DFT results

PBEsol on HSE06 geometries gives a vacancy of O next to a vacancy of O in α-quartz GeO2 (P3121) (charge -1, spin 1/2, about C2 symmetry, nucleus: Ge with 2 O at 1.83 Å, with the most spin) a ⁷³Ge quadrupolar coupling constant of 32.5 MHz and a Voronoi spin population of the atom of 0.219 electrons.